Task: estimate the harmonic transition-state theory on optB88-vdW//rev-vdW-DF2 result for the reaction Mo((CH3)3CN)2(N(CH3)2)2* → Mo(CH3C(CH2)(CH3)N)((CH3)3CN)(N(CH3)2)2* + H* on Mo(110) precovered with 14.3 Zn per nm² (simulation cell of 1.75 nm² in the surface plane) (remark: the same calculation in rev-vdW-DF2 missed its lab check on clean surfaces' barriers; may be too fast, as any rise to the separated fragments isn't counted).
Answer: decadic logarithm of the forward rate coefficient in s⁻¹ at 200 °C -5.9, decadic logarithm of the forward rate coefficient in s⁻¹ at 300 °C -2.7, decadic logarithm of the forward rate coefficient in s⁻¹ at 400 °C -0.4 and log₁₀ of the surface reaction probability per collision from the gas phase at 300 °C -13.1

Q: What does CCSD(T)//ωB97X-D3(BJ) give for the reaction Pt(OH)(g) + e⁻ → Pt⁻(g) + OH(g) (remark: not checked against measurements)?
A: The thermodynamic threshold (T = 0 K) is 0.95 eV.

Task: estimate the r2SCAN+rVV10 result for the reaction BCl3(g) → BCl2* + Cl* (dissociative adsorption; BCl2 goes to the Si rest atom and Cl to the Si adatom) at an adatom and the nearest rest atom (bare Si and bare Si) on clean Si(111)-2×2 with adatoms (periodic cell with a 1.54 nm² cross section).
Answer: post-reaction bond distance R(B-Si) of the newly formed bond 2.02 angstrom and post-reaction bond distance R(Cl-Si) of the newly formed bond 2.07 angstrom

Q: What does RPBE//rev-vdW-DF2 give for the reaction Al(CH3CH(CH2)CH3)Br2* → Al(CH3CH(CH2)CH3)Br* + Br* on Al/Sc-terminated Al3Sc(111) (remark: this method puts whole depositions too far uphill)?
A: The reaction energy at infinite separation of the adsorbed species is -0.22 eV.

Q: What does r2SCAN meta-GGA give for a Ga atom (neighbours O at 1.80, 1.81 and 1.88 Å; H at 1.61 Å; nearest metal Ga at 3.01 Å; 1.61 Å from the defect) at an O vacancy holding one H (charge +1; as H on metal; the missing O was bonded to 2 In and 1 Ga; nearest metals Ga at 1.8 Å, In at 2.0 Å, In at 2.4 Å, Zn at 3.2 Å and Zn at 3.3 Å) in a-InGaZnO4 cooled at a rate of 3 × 10¹² K/s (remark: not checked against measurements; a learned potential made the glass; without the cell's charged background, about 0.2 eV higher per unit of positive charge; with the core hole its sign may differ)?
A: The initial-state contribution to the Ga 1s binding energy shift from the average over Ga atoms in the defect-free film is 0.64 eV and the Ga 1s BE shift (initial state only, same atom, defective minus pristine) is 0.67 eV.

Task: estimate the transition-state theory on ωB97M-V//r2SCAN+rVV10 result for the reaction OH* + aniline → NHPh* + H2O on amorphous SiO2 with 4.1 OH per nm² (1.45 nm² cell, gas at 10 Pa) (remark: r2SCAN+rVV10 missed its lab check on sticking probabilities; one patch of a glass that a learned potential made; the slab has a lower form).
Answer: log10 of the site-normalised net rate (s⁻¹) at 150 °C, parallel reactions not considered -10.1, log10 of the site-normalised net rate (s⁻¹) at 250 °C, parallel reactions not considered -8.3, log10 of the site-normalised net rate (s⁻¹) at 350 °C, parallel reactions not considered -7.2 and log10 of the site-normalised net rate (s⁻¹) at 450 °C, parallel reactions not considered -6.3

Q: What does r2SCAN meta-GGA give for an O atom (bonded to 2 In and 1 Ga at 1.86 to 2.11 Å) in amorphous multicomponent oxide with In, Ga and Zn cations in a mole ratio of 3:1:2 (pristine, quenched model 1) (remark: such values missed their lab check; a learned potential made the glass)?
A: The electric quadrupole coupling constant C_Q of the O-17 nucleus is 5.39 MHz and the quadrupolar asymmetry is 0.46.

Task: estimate the RPBE on rescaled rev-vdW-DF2 geometries result for the Mg_Si defect 4.9 Å beneath the Ni/Si-terminated (111) surface of NiSi (b < a < c setting) (remark: the same calculation in rev-vdW-DF2 missed its lab check on pure metals).
Answer: substitution energy of Mg for Si relative to bulk Mg and bulk Si 0.60 eV

Task: estimate the r2SCAN+rVV10 result for tetraisopropoxohafnium adsorbed on a-Ta2O5 with a surface OH coverage of 4.7 per nm² (lateral cell area: 1.27 nm²) (remark: not checked against measurements; one patch of a glass that a learned potential made; the adsorbed molecule has a nearly broken bond; the slab has a lower form).
Answer: energy of molecular adsorption, with negative values meaning bound -3.01 eV

Task: estimate the r2SCAN + a Boltzmann size-effect model result for RhZn (Pm-3m) ((001) top surface, current along [100], single crystal with fully diffuse surfaces) (remark: not checked against measurements; its bulk resistivity comes from a calculation that missed its lab check).
Answer: square-wire resistivity at 295 K and 5 nm linewidth 21.0 micro-ohm cm, square-wire resistivity at 295 K and 10 nm linewidth 12.9 micro-ohm cm and square-wire resistivity at 295 K and 20 nm linewidth 8.70 micro-ohm cm

Q: What does optB88-vdW//rev-vdW-DF2 give for the reaction Mo(CO)* → Mo* + CO* on Si-terminated tetragonal MoSi2(112) (remark: the same calculation in rev-vdW-DF2 missed its lab check; the top lies below the separated reactants or products)?
A: The activation energy from the adsorbed reactant is 1.18 eV.

Task: estimate the r2SCAN+rVV10 result for a full inhibitor layer of trimethoxy(phenyl)silane (bound by SiPh(OMe)3 + H* → SiC8H11O2* + CH4O) on a-Si3N4 slab terminated by NH2 (4.3 nm⁻²) and NH (4.3 nm⁻²) (A = 1.16 nm², θ = 1.7 molecules nm⁻²) (remark: this method missed its lab check on layers' densities and losses; one patch of a glass that a learned potential made; the slab has a lower form; this layer may not form).
Answer: mean ΔE_rxn per molecule -0.39 eV and reaction energy for returning the most weakly bound molecule to the layer -0.34 eV

Q: What does PBEsol + transition-state theory with r2SCAN vibrations give for Al3V (vanadium trialuminide) (I4/mmm) (off-stoichiometric, +0.2 at.% V, Strukturbericht D0_22) (remark: the same calculation in r2SCAN missed its lab check on diffusion in compounds; a lower path may exist)?
A: The in-plane (basal) diffusion activation energy Q at 300 °C for net transport of entire formula units (not tracer diffusion) is 2.30 eV, the log10 of the mass-transport (not tracer) diffusion coefficient of whole formula units in cm²/s at 100 °C in the basal plane is -34.5, the log10 of the mass-transport (not tracer) diffusion coefficient of whole formula units in cm²/s at 300 °C in the basal plane is -23.7 and the log10 of the mass-transport (not tracer) diffusion coefficient of whole formula units in cm²/s at 400 °C in the basal plane is -20.7.

Q: What does PBE0-D3(BJ) on r2SCAN+rVV10 geometries give for the reaction Si-N + H2O → Si-OH + H-N of one molecule with one Si-N bond in hydrogenated amorphous silicon carbonitride (SiCN:H) with 21% H (modelled as Si46N32C26H28) (at the bond with the lowest transition state found) (remark: barely checked against measurements; the glass is a bond-switching model; this glass's gap and easiest reactions may be those of defects; probably about 0.2 eV too low, to judge by coupled cluster on molecules)?
A: The ETS − E(lowest state of the molecule beside the bond) is 0.44 eV.

Q: What does r2SCAN+rVV10 give for tricarbonyl(trimethylenemethane)ruthenium adsorbed on a full inhibitor layer of butanethiol (bound by BuSH + OH* → C4H9S* + H2O; 5.6 per nm²) on Cu2O(100) with 5.6×10¹⁴ cm⁻² bridging OH (copper native oxide model) (lateral cell area: 1.43 nm²) (remark: not checked against measurements)?
A: The energy of molecular adsorption, with negative values meaning bound is -0.38 eV.

Task: estimate the HSE06 on r2SCAN geometries result for an O atom (bonded to 2 In and 1 Ga; 2.95 Å from the defect) at an O vacancy (charge 0; the missing O was bonded to 1 In, 1 Ga and 1 Zn; nearest metals Ga at 1.4 Å, Zn at 2.0 Å, In at 2.0 Å, In at 3.3 Å and Zn at 3.4 Å) in amorphous multicomponent oxide with In, Ga and Zn cations in a mole ratio of 2:3:1 (remark: such values missed their lab check; a learned potential made the glass).
Answer: electric quadrupole coupling constant C_Q of the O-17 nucleus 4.31 MHz

Q: What does PBE0-D3(BJ)//ωB97X-D3(BJ) give for electron-impact dissociative attachment of V(O)H3 gas forming VH3 and O⁻ (remark: not checked against measurements)?
A: The thermodynamic threshold (T = 0 K) is 4.48 eV.

Task: estimate the PBE0-D3(BJ)//ωB97X-D3(BJ) result for the gas-phase dissociative electron attachment e⁻ + MoO(OMe) → Mo(OMe)⁻ + O (remark: not checked against measurements).
Answer: thermodynamic threshold (T = 0 K) 6.00 eV

Q: What does harmonic transition-state theory on rev-vdW-DF2 give for SiHCH3 dissociation into CH3 and SiH on the Si-terminated (011) surface of MnP-type RhSi (lattice axes b < a < c) (remark: this method missed its lab check on barriers)?
A: The decadic logarithm of the forward rate coefficient in s⁻¹ at 200 °C is 3.3, the decadic logarithm of the forward rate coefficient in s⁻¹ at 300 °C is 4.9, the decadic logarithm of the forward rate coefficient in s⁻¹ at 400 °C is 6.1 and the lg(k_rev/s⁻¹) at 300 °C, site-normalised, unit coverages is 4.8.

Task: estimate the r2SCAN + SOC result for SnAuMgLi (F-43m) (relaxed using the r2SCAN functional) (remark: the lattice has imaginary phonons at 295 K in one or more functionals).
Answer: Fermi velocity averaged over the Fermi surface 8.92 ×10⁵ m/s

Q: What does a mean-field microkinetic model on RPBE//rev-vdW-DF2 (worse than guessing on published processes) give for two-step thermal ALD of Rh on Rh(111), with a (cyclopentadienyl)dicarbonylrhodium dose followed by a HCOOH dose (doses: 10 Pa for 2 s then 100 Pa for 10 s, with 5 s purges) (remark: this model missed its lab check; the model has no sink for the precursor's carbon, so any that stays limits growth; no growth of Rh, with solid C favoured; that may be false, as this functional puts deposition too far uphill; not yet steady)?
A: The net GPC (Rh, 300 °C) is 0.00 atoms/nm².

Task: estimate the HSE06 hybrid DFT result for a near-interface Si dangling bond with three C back-bonds at SiO2/4H-SiC(11-20) (0.8 Å from interface 2, 4H-SiC side) (remark: one site in one model; shallow levels aren't counted).
Answer: favored charge state with the Fermi energy at the 4H-SiC VBM 1 e and most stable charge state when EF lies at the CBM of 4H-SiC -1 e

Q: What does r2SCAN with HSE06 band edges give for substitutional palladium on the silicon site in 4H-silicon carbide (Wyckoff position 2b, coordinated by 4 C at an average distance of 1.89 Å, chemical potentials referenced to the elemental phases (Δμi = 0)) (remark: not checked against measurements)?
A: The formation energy ΔEf with the Fermi level at the center of the bandgap is 5.58 eV and the stable charge state q at midgap EF is 0.00 e.

Q: What does PBE0-D3(BJ) on r2SCAN+rVV10 geometries give for one H2 molecule in hydrogenated a-Si containing 10 atomic percent hydrogen (represented by H12Si108) (remark: not checked against measurements; a learned potential made the glass)?
A: The energy of solution at the energetically preferred site (w.r.t. the free gas, negative means bound, median of 5 model cells) is -0.09 eV.

Q: What does harmonic transition-state theory on r2SCAN+rVV10//rev-vdW-DF2 give for (CH3)2NNH2* decomposition to N(CH3)2* and NH2* over the N-terminated (10-11) facet of epsilon-TaN (remark: the same calculation in rev-vdW-DF2 missed its lab check on barriers)?
A: The decadic logarithm of the forward rate coefficient in s⁻¹ at 200 °C is 9.9, the decadic logarithm of the forward rate coefficient in s⁻¹ at 300 °C is 10.5, the decadic logarithm of the forward rate coefficient in s⁻¹ at 400 °C is 11.0, the lg(k_rev/s⁻¹) at 300 °C, site-normalised, unit coverages is -20.8 and the log₁₀ of the surface reaction probability per collision from the gas phase at 300 °C is 0.0.

Task: estimate the r2SCAN+rVV10 result for the reaction MoO2Cl2 → MoO2Cl* + Cl* at a full inhibitor layer of (dimethylamino)trimethylsilane (bound by SiMe3(NMe2) → SiC5H14N* + ½ H2; 1.8 per nm²) on clean (111) surface of platinum (lateral cell area: 1.67 nm²).
Answer: length of the reacting Mo–Cl bond in the transition-state structure 3.42 angstrom, length of the reacting Mo–Pt bond in the transition-state structure 2.48 angstrom and length of the reacting Cl–Pt bond in the transition-state structure 2.54 angstrom

Task: estimate the ωB97M-V//r2SCAN+rVV10 result for the reaction Ga* + 3 F* + CH4(g) → Ga vacancy + GaF2(CH3)(g) + HF(g) at a top Ga atom (originally bonded to 6 F) on six-coordinated surface site of GaF3(01-12) (lateral cell area of 2.01 nm²) (remark: r2SCAN+rVV10 missed its lab check on which materials etch).
Answer: overall reaction energy, normalised to the number of atoms removed 4.87 eV

Task: estimate the r2SCAN meta-GGA result for an O atom (bonded to 1 In, 1 Ga and 2 Zn; 3.03 Å from the defect) at interstitial H (charge -1; as H on metal; nearest metals Ga at 1.6 Å, Zn at 2.0 Å, In at 2.7 Å, Zn at 3.0 Å and Zn at 3.3 Å) in amorphous multicomponent oxide with In, Ga and Zn cations in a mole ratio of 4:2:3 (remark: not checked against measurements; a learned potential made the glass; usually not the lowest form at this charge; without the cell's charged background, about 0.2 eV higher per unit of positive charge; with the core hole its sign may differ).
Answer: initial-state contribution to the O 1s binding energy shift from the average over O atoms in the defect-free film 0.03 eV and O 1s BE shift (initial state only, same atom, defective minus pristine) -0.06 eV

Q: What does RPBE give for a single F adatom on Cu(110) (remark: the same calculation in r2SCAN+rVV10 missed its lab check on barriers)?
A: The hopping barrier along the easiest diffusion direction is 0.378 eV.

Task: estimate the DFT (PBEsol) result for antipolar orthorhombic (Pbca) Hf0.5Zr0.5O2 with Gd on 6.25% of the cation sites, Ga on 6.25% of the cation sites and compensating vacancies on 3.12% of the O sites (stress-free, one quasi-random Hf14Zr14Gd2Ga2O62 cell) (remark: not checked against measurements).
Answer: energy relative to the polar orthorhombic Pca2_1 phase 1.6 meV per formula unit

Task: estimate the binary-encounter-Bethe (BEB) theory on Hartree-Fock orbitals with an ωB97M-V threshold result for gaseous SiH2(OH)2 (name: dihydroxysilane) (remark: not checked against measurements).
Answer: total electron-impact ionization cross section Q_ion(100 eV) 6.71 Å², total electron-impact ionization cross section Q_ion(200 eV) 5.57 Å², total electron-impact ionization cross section Q_ion(500 eV) 3.39 Å² and total electron-impact ionization cross section Q_ion(1000 eV) 2.08 Å²

Q: What does CCSD(T)//ωB97X-D3(BJ) give for dissociative electron ionisation of an isolated CF2ClI molecule giving neutral CF2Cl, I⁺ and 2 outgoing electrons?
A: The thermodynamic threshold (T = 0 K) is 12.31 eV.